Simulation summary

With r²SCAN+rVV10, we obtain for cubic NbN (100)/SrSi6N8 (100) a shortest interfacial contact distance of 1.79 angstrom and an interfacial dipole of -2.25 eV.
With r²SCAN+rVV10, we obtain for I41/amd Sn(101) on R-3m B6O(10-11) a shortest interfacial contact distance of 2.25 angstrom and an interfacial dipole of -1.39 eV.
With r²SCAN+rVV10, we obtain for ScSi (001)/Ca3BN3 (110) a shortest interfacial contact distance of 1.84 angstrom and an interfacial dipole of 2.26 eV.
Calculations on Mg (0001)/InGaN2 (010) [wurtzite (10-10)], coincidence cell 3 with r²SCAN+rVV10 yield a shortest interfacial contact distance of 2.03 angstrom and an interfacial dipole of -0.382 eV.